DFT results

Compound, Space group, Case, Functional, Remark, Result, observed
orthorhombic ordered Sn₀.₁₂₅Si₀.₃₇₅Ge₀.₅, Amm2, -, DFT (PBEsol), -, longest distance from Ge to its first shell of neighbours 2.579 Å, -
trigonal Mo1 Nb1 S2 Se2, P3m1, P3m1 order with 20% unlike pairs, DFT-LDA, -, density of states within about 0.4 eV of the Fermi level 0.395 states/eV per atom; energy relative to the P3m1 order with 40% unlike pairs -6.891 meV/atom, -
monoclinic Pb4 S1 Se1 Te2, P2/m, -, PW91, -, volume 32 Å³/atom, -
trigonal Ag1 As1 Cl1 In1, P3m1, +2% biaxial strain in the (0001) plane, DFT (PBEsol), -, volume 28 Å³/atom, -
hexagonal Al1 B1 Hf6 Sb1, P6̄, -, PET-OMat-S (machine-learned potential), without LO-TO splitting, highest zone-center phonon 499 cm-1, -
trigonal ordered InAs₀.₇₅Sb₀.₂₅, P3m1, -, LAK, doubtful: it includes the strain energy of another functional's geometry, formation energy -0.4 eV/atom, -
tetragonal perovskite PbTiO₃, -, -, PET-OMAD-S (machine-learned potential), without LO-TO splitting, highest zone-center phonon 647 cm-1, "highest zone-centre phonon 794 cm⁻¹ (tetragonal, single crystal, A1(LO3) mode, Raman)"
ThCr2Si2-type CeNi₂As₂, -, -, WC, doubtful, magnetic moment 0.1 μB/atom, -